When a (101)-oriented CuAl5 surface in P4/mmm (d_slab = 5.4 Å) is calculated with HISS, the mean density of states in a window of roughly ±0.2 eV centred on EF is 0.355 states/eV per atom.
When PrCo2Si2 in I4/mmm is calculated with PBEsol, the mean density of states in a window of roughly ±0.2 eV centred on EF is 1.757 states/eV per atom, the electron spin polarization in an energy window around EF is 58.71 % and the maximum local spin moment is 1.826 μ_B.
When Heusler ScPd2Pb is calculated with PBEsol, the mean density of states in a window of roughly ±0.2 eV centred on EF is 0.482 states/eV per atom and the average band velocity magnitude at EF is 5.382 10⁵ m/s.
We ran r²SCAN on a (10-10)-oriented Hf6Sb2As surface in P-62m (d_slab = 12.9 Å) (remark: doubtful: the cells may differ in a second way, such as a distortion that only some of them made, so their differences needn't come from the stated change) and found that its mean density of states in a window of roughly ±0.2 eV centred on EF is 0.595 states/eV per atom.
We ran SOGGA on the (010) surface of Co5NiGa6 in Cmmm (12.0 Å film) and found that its mean density of states in a window of roughly ±0.2 eV centred on EF is 0.564 states/eV per atom and its maximum local spin moment is 0.001 μ_B.
We ran HSE06 on the (10-10) surface of Pd2AuAgSn4 in P-3m1 (10.8 Å film) and found that its mean density of states in a window of roughly ±0.2 eV centred on EF is 0.395 states/eV per atom.
We ran LDA on a (001) film of Au2Ga5 (about 10 Å thick (on the ordered crystal's own axes)) and found that its mean density of states in a window of roughly ±0.2 eV centred on EF is 0.326 states/eV per atom.
We ran r²SCAN on a (101)-oriented WPtAu surface in P4/nmm (d_slab = 8.1 Å) and found that its mean density of states in a window of roughly ±0.2 eV centred on EF is 0.605 states/eV per atom.
When TaRh in P4/nmm is calculated with r2SCAN-L, the mean density of states in a window of roughly ±0.2 eV centred on EF is 0.916 states/eV per atom.
We ran HSE06 on the (11-20) surface of RuIrNi2Al4 in R-3m (6.2 Å film) and found that its mean density of states in a window of roughly ±0.2 eV centred on EF is 0.347 states/eV per atom.
When Zr2GaC in R3m is calculated with r2SCAN+SOC, the mean density of states in a window of roughly ±0.2 eV centred on EF is 0.317 states/eV per atom and the average band velocity magnitude at EF is 4.987 10⁵ m/s.
We ran HSE12s on a (11-20)-oriented Hf2ZrN2 surface in R3m (d_slab = 8.0 Å) and found that its mean density of states in a window of roughly ±0.2 eV centred on EF is 0.470 states/eV per atom.
We ran LDA on Mg4Zr5 in I4/mmm and found that its mean density of states in a window of roughly ±0.2 eV centred on EF is 1.080 states/eV per atom.
When a (110)-oriented Nb2Au3 surface in I4/mmm (d_slab = 4.1 Å) is calculated with HSE06, the mean density of states in a window of roughly ±0.2 eV centred on EF is 0.722 states/eV per atom.
When a sheet of Nb2Se in P4/nmm (3 layers) is calculated with HSE06+D3(BJ), the mean density of states in a window of roughly ±0.2 eV centred on EF is 0.433 states/eV per atom.
We ran LDA on a (101)-oriented YNi2Zn4 surface in I4/mmm (d_slab = 11.7 Å) and found that its mean density of states in a window of roughly ±0.2 eV centred on EF is 0.620 states/eV per atom.